Computed values

crystal & space group & system & functional & remark & result \\
\hline
bare Si(100), with buckled dimers (p(2×2)) & - & one impact of a neutral 12 eV He atom, incident along the normal, on a line that passes 1.79 Å from Si at the top and 0.84 Å from Si 1.4 Å below the top, slab at 0 K, at the moment of the greatest force on the projectile & r²SCAN molecular dynamics & one trajectory, not a mean & force F exerted on the projectile 10.0 eV/Å; r$_{NN}$(projectile–Si) 1.32 Å; depth z of the projectile (z = 0 at the topmost host atom, z > 0 below) 1.15 Å; projectile kinetic energy 4.42 eV \\
bimolecular gas-phase exchange MoO$_2$F$_2$ + Al(CH$_3$)$_2$Cl → MoO$_2$ClF + Al(CH$_3$)$_2$F & - & - & PW6B95-D3(BJ)//ωB97X-D3(BJ) & not checked against measurements & enthalpy of reaction at 298 K -25.9 kJ mol⁻¹ \\
bare Ru(0001) surface & - & reaction AlMe3 → AlMe2* + Me* (AlMe3 = trimethylaluminium) at a full inhibitor layer of bis(dimethylamino)dimethylsilane (bound by SiMe2(NMe2)2 → SiC6H17N2* + ½ H2; 1.9 per nm²), 10 Pa gas pressure, 1.57 nm² cell & transition-state theory on rev-vdW-DF2//r²SCAN+rVV10 & not checked against measurements; from a constrained structure, not a true saddle; the inhibitors move aside, over an unknown barrier; the product can fall back, so it assumes a further step that takes 1 s; the top may be a constrained point on the way into the layer; with estimated vibrations & log10(net TOF / s⁻¹) at 150 °C, without competing reactions -4.7; log10(net TOF / s⁻¹) at 250 °C, without competing reactions -6.5; log10(net TOF / s⁻¹) at 350 °C, without competing reactions -7.8 \\
RhAl & Pm$\bar{3}$m, cubic & Co substituting for Al at the (110) antiphase boundary, 1/2[1$\bar{1}$1] translation, with the structure then moved off ideal parallel to the fault plane & r²SCAN & not checked against measurements & segregation energy at the site closest to the fault plane (negative = bound) 0.331 eV; ΔE$_{seg}$ (most favorable site near the fault, negative = segregation favored) 0.217 eV \\
low-density amorphous structure of InGaZnO$_4$ at 4.75 grams per cubic centimetre & - & H atom (neighbours Ga at 1.63 Å (which has 3 O), Zn at 1.74 Å (3 O); nearest O at 2.71 and 2.77 Å) at an O vacancy holding one H (charge 0; as H on metal; the missing O was bonded to 2 Ga and 1 Zn; nearest metals Zn at 1.7 Å, Ga at 1.7 Å, Ga at 2.7 Å, Ga at 3.6 Å and In at 3.8 Å) & r²SCAN & a learned potential made the glass; it may ionize in a larger cell; this form is never the stable one in HSE06 & s-orbital spin population in the atom's PAW sphere 0.003 electrons \\
bare RuAl(110) & - & surface Ru atom (bonded to 6 Al and 4 Ru, and to I of the adsorbate; 0.1 Å above the adsorbate-free surface's top heavy atom; one of 2 alike) beside intact adsorbed HI, coverage 1.00 per nm² & PBEsol ΔSCF on r²SCAN+rVV10 geometries & its lab check passed, but had no case like this; its calibration, in a metal, may not carry over; at best metastable, as a reacted form is lower & ruthenium 3d5/2 electron binding energy below the Fermi level after calibration against a single experimental peak 278.66 eV \\
hydrogenated amorphous carbon with 36 atomic percent hydrogen (simulated as C$_{96}$H$_{54}$) & - & one HF molecule, in one cell's bottleneck window, ringed by 26 C atoms, centered 1.44 Å from the nearest glass atom before guest insertion, minimum H–C separation 1.64 Å & r²SCAN on r²SCAN+rVV10 geometries & not checked against measurements; the glass is a bond-switching model & activation energy of permeability (peak of the lowest-barrier path across the glass, gas-phase reference) 0.96 eV; E$_a$ for diffusion (highest transition state on the easiest route through the glass vs. the most stable site) 1.28 eV \\
Cu & Fm$\bar{3}$m, cubic & chlorine hopping between interstitial positions, HCl/H$_2$ atmosphere at 1 bar per gas, treated as a dilute solid solution with no compound precipitation & PBEsol + harmonic transition-state theory on rescaled r²SCAN geometries and vibrations & not checked against measurements; the small cell strains the interstitial, raising its energy; the small cell strains the saddle, raising its energy & log₁₀ of the permeability Φ (atoms m⁻¹ s⁻¹) at 100 °C -54.6; log₁₀ of the permeability Φ (atoms m⁻¹ s⁻¹) at 400 °C -22.5; log₁₀ of the permeability Φ (atoms m⁻¹ s⁻¹) at 800 °C -7.6 \\
wurtzite-type GaN with magnesium substituted on 4.17% and niobium on 2.08% of the cation sites & - & cell and ions relaxed to zero stress, single Ga$_{45}$Mg$_2$NbN$_{48}$ SQS cell & HSE06 & not checked against measurements & open-circuit longitudinal sound velocity along the c axis 8.01 km s⁻¹ \\
wurtzite AlN alloyed with B at 16.7% of cation sites, where B-containing and B-free basal cation planes alternate & - & relaxed lattice, Al$_{40}$B$_8$N$_{48}$ simulation cell & r²SCAN+rVV10 & this method missed its lab check & basal-plane high-frequency permittivity ε$_∞$,11, 3 ∥ c 4.36; high-frequency relative permittivity ε$_∞$ along c 4.48 \\
a-InGaO (In:Ga = 1:5) & - & Ga atom (bonded to 5 O; to 6 O without the defect; 2.26 Å from the defect) at an O vacancy (charge 0; the missing O was bonded to 4 Ga; nearest metals Ga at 1.3 Å, Ga at 1.6 Å, Ga at 2.3 Å, Ga at 2.3 Å and Ga at 3.4 Å) & r²SCAN & not checked against measurements; a learned potential made the glass; with the core hole its sign may differ & initial-state contribution to the Ga 1s binding energy shift from the average over Ga atoms in the defect-free film -0.10 eV; defect-induced initial-state shift in the Ga 1s binding energy of the same atom 0.45 eV \\
Cu3Au-type ScIr$_3$ & - & (111) single crystal, transport along [10$\bar{1}$], fully diffuse surface scattering (p = 0) & r²SCAN + a Boltzmann size-effect model & not checked against measurements; its bulk resistivity comes from a calculation that missed its lab check & square-wire resistivity at 295 K and 5 nm linewidth 34.4 micro-ohm cm; square-wire resistivity at 295 K and 10 nm linewidth 27.7 micro-ohm cm; square-wire resistivity at 295 K and 20 nm linewidth 24.4 micro-ohm cm \\
La2CuGe6 & Amm2 & r2SCAN structure, axes b < a < c & LAK + Boltzmann transport with a constant relaxation time & the same calculation in r2SCAN missed its lab check on Hall coefficients for a constant mean free path; so anisotropic that a polycrystal's value can lie far from the mean & ordinary Hall coefficient R$_0$ at 295 K in a weak field parallel to a (negative for electron-like carriers) 5.16 ×10⁻¹⁰ m³/C; ordinary Hall coefficient R$_0$ at 295 K in a weak field parallel to b (negative for electron-like carriers) 11.2 ×10⁻¹⁰ m³/C; initial slope dρ_H/dB of the ordinary Hall resistivity at 295 K for B ∥ c (negative if electron-like) 2.71 ×10⁻¹⁰ m³/C; direction-averaged ordinary low-field Hall coefficient R$_H$ at 295 K (negative for electrons) 6.34 ×10⁻¹⁰ m³/C \\
cleavage of the Si–O bond in Si(OSiH$_3$)$_2$(CH$_3$)-OSiH$_3$, a molecular model of low-k organosilicate glass, by aqueous H$_3$PO$_4$ + H$_3$O⁺ & - & 1 M pre-complexed etchant, +3 explicit H2O, direct reaction, no adduct formed & ωB97M-V/C-PCM//B3LYP-D4 & this method missed its lab check & relative Gibbs energy of the pre-reactive complex (25 °C, separated reactants as zero) 29.6 kJ mol⁻¹; ΔG$_{TS}$ vs. isolated reactants (Si–O formation + Si–O scission + 2 H transfers, T = 25 °C) 78.0 kJ mol⁻¹; free energy of the product complex with respect to the isolated reactants at 25 °C 35.7 kJ mol⁻¹ \\
amorphous InGaZnO_x (In/Ga/Zn molar ratio 1/3/2) & - & H atom (of a hydroxyl; nearest O at 0.969 and 2.18 Å; its O has Zn at 1.99 Å (which has 5 O), Zn at 2.01 Å (4 O)) at interstitial H (charge -1; as a hydroxyl; nearest metals Zn at 2.4 Å, Zn at 2.5 Å, Zn at 2.8 Å, In at 2.9 Å and Ga at 2.9 Å) & r²SCAN & such values missed their lab check, which had only other elements; a learned potential made the glass; metals trap two of the electrons, and in HSE06 such forms are almost never as stable as charge +1 & C_Q(²H) 0.294 MHz; quadrupolar asymmetry parameter η$_Q$ 0.01 \\
gaseous AlEtCl & - & name: chloro(ethyl)aluminium & ωB97X-D3(BJ) & - & Hirshfeld partial charge on aluminum 0.39 e; total Hirshfeld charge of the C₂H₅ ligand -0.15 e; Hirshfeld partial charge on chlorine -0.23 e; integrated spin density on the Al atom (Hirshfeld partitioning) 0.76; ethyl group Hirshfeld spin population 0.17; integrated spin density on the Cl atom (Hirshfeld partitioning) 0.08 \\